Crystal & Symmetry & Theory & Magnetic moment per atom [μ_B/atom] \\
\hline
tetragonal Fe$_2$IrZn & P4/mmm & r2SCAN & 0.00 \\